Computed values

| compound | space group | method | bulk elastic modulus [GPa] |
|---|---|---|---|
| Be₈Ni₉Tm₂ | R3̄m | DFT (PBE) | 142 |